DFT results

Zr2Ti2GeSi in P4mm, tetragonal, neutral Ar interstitial, 24-atom host supercell
functional: r2SCAN
near-Fermi-level density of states (DOS, window half-width ≈ 0.4 eV): 0.662 states/eV per atom

TaMoRuCo5 in Amm2, orthorhombic
functional: SOGGA
near-Fermi-level density of states (DOS, window half-width ≈ 0.4 eV): 0.971 states/eV per atom

Pd2SnSe3 in P-3, trigonal, neutral Pd vacancy defect (next to 4 Se and 2 Sn), 36-atom host supercell
functional: r2SCAN
near-Fermi-level density of states (DOS, window half-width ≈ 0.4 eV): 0.403 states/eV per atom

BaPt3 in C2/m, neutral Pt vacancy (site 3 of 3), 36-atom cell
functional: r2SCAN
near-Fermi-level density of states (DOS, window half-width ≈ 0.4 eV): 0.531 states/eV per atom